DFT results

We ran PBE on a neutral H vacancy in γ-MgH2 (space group Pbcn) (24-atom cell) and found that its net spin magnetic moment per cell is 0.999 μ_B and its maximum site-projected spin moment is 0.044 μ_B.
We ran PBE on selenium at the bromine position (Se_Br) in tetragonal gadolinium oxybromide (1 out of 8) and found that its net spin magnetic moment per cell is 57 μ_B and its maximum site-projected spin moment is 6.775 μ_B.
When a neutral vacant gallium site (Va_Ga) (next to 1 Ga and 3 S) in Ga₂SeS (space group P6̄m2, hexagonal) (32-atom simulation cell) is calculated with PBEsol+D3(BJ) (remark: doubtful), the net spin magnetic moment per cell is 0.125 μ_B and the maximum site-projected spin moment is 0.019 μ_B.
We ran SCAN on P substituting for S (site 1 of 3) in Mo2S3Se (space group P-3m1) (1 in 18) (remark: doubtful) and found that its net spin magnetic moment per cell is 0.223 μ_B and its maximum site-projected spin moment is 0.039 μ_B.
We ran LAK on tungsten at the vanadium position (W_V) in VGaC₂ (space group R3m, rhombohedral) (1 out of 7) (remark: doubtful) and found that its net spin magnetic moment per cell is 0.448 μ_B and its maximum site-projected spin moment is 0.078 μ_B.
We ran TPSS on a neutral vacant scandium site (Va_Sc) in GaInScN₃ (space group Imm2, orthorhombic) (in-plane biaxial strain of -2.4%, (001)-oriented ({001} in the tetragonal setting), supercell size 30 atoms) and found that its net spin magnetic moment per cell is 3 μ_B and its maximum site-projected spin moment is 0.509 μ_B.
We ran r2SCAN on a neutral vacant lithium site (Va_Li) (4-fold site) in LiH₂N (space group C2, monoclinic) (32-atom simulation cell) and found that its net spin magnetic moment per cell is 1 μ_B and its maximum site-projected spin moment is 0.177 μ_B.
We ran r2SCAN on a neutral vacant aluminum site (Va_Al) (site 1 of 3) in AlGaN₂ (space group P3m1, trigonal) (48-atom simulation cell) and found that its net spin magnetic moment per cell is 3 μ_B and its maximum site-projected spin moment is 0.575 μ_B.